First-principles data

Crystal & Case & Theory & Remark & Si 2p core-level binding energy shift from the defect-free crystal [eV] \\
\hline
c-elemental silicon & interstitial Na (Na$_{i}$), charge +1, atom: Si with 4 Si at 2.32 to 2.44 Å and 1 Na at 2.50 Å, 2.5 Å from the defect & HSE06 ΔSCF on r²SCAN geometries & such values missed their lab check; one k-point can split like atoms by about 0.3 eV; the frozen core may make Si's shifts 10 to 20% too large & 0.52 \\